Calculated properties

Q: What does LAK give for tetragonal Co<sub>3</sub>Fe<sub>2</sub>Ni<sub>3</sub> [P4mm]?
A: The mean atomic volume is 12 Å3/atom.

Q: What does MACE-MPA-0 (machine-learned potential) give for rhombohedral Li<sub>2</sub>MnO<sub>8</sub>Ta<sub>3</sub> [R3m]?
A: The mean atomic volume is 12 Å3/atom.